formula & symmetry & case & method & remark & result \\
\hline
initially bare GaAs(110), after adsorbing 17.7 H per nm² & - & 1.35 nm² cell & r2SCAN+rVV10 & a rebuilt layer, which a real surface needn't reach & mean q$_{Bader}$(As) before modification, lifted surface As bonded to 2 added H atoms -0.63 e; average Bader charge after modification on lifted surface As bonded to 2 added H 0.17 e; initial mean length of the As–Ga back bonds that survive modification, for surface As that ends up lifted and bonded to 2 added H 2.417 Å; d$_{avg}$ of uncleaved arsenic–gallium back bonds once the surface is modified (lifted surface As carrying 2 added H) 2.495 Å \\
S/S-interfaced GaSe-type Ga$_{2}$SSe bilayer, atomic planes Se-Ga-Ga-S-S-Ga-Ga-Se from the bottom, sliding AbbA BccB to AbbA CaaC & - & sites lettered from the bottom, anions in capitals & rev-vdW-DF2 & not checked against measurements; sensitive to the choice of valence shells & Frenkel-Kontorova shear soliton energy 0.707 eV/nm; tensile domain wall energy (Frenkel-Kontorova model) 1.135 eV/nm; Frenkel–Kontorova width of a tensile-type domain wall 6.52 nm \\
lone W adatom at a square-microfaceted A step on Cu(111) & - & - & transition-state theory on PBEsol with r2SCAN+rVV10's prefactor & the same calculation in r2SCAN+rVV10 missed its lab check on barriers; the adatom is metastable, as it's lower once it enters or rearranges the surface; only a scale, as the barrier is under 3 kT & rate constant k(100 °C) per path for terrace hops 8.5e+10 s⁻¹; rate constant k(250 °C) per path for terrace hops 1.8e+11 s⁻¹; rate constant k(400 °C) per path for terrace hops 2.7e+11 s⁻¹ \\
dicobalt silicide (Co$_{2}$Si) & Pnma, #62 & site-exchange disorder, long-range order parameter 0.51, where 1 is ordered and 0 random, begun with parallel moments & r2SCAN on PBEsol geometries & any ferromagnetism of this host is weak, and may not be real; a cell changed shape, which a film might not allow; this functional tends to overestimate metals' moments & average local moment magnitude 0.69 μ_B; maximum absolute atomic magnetic moment 1.94 μ_B \\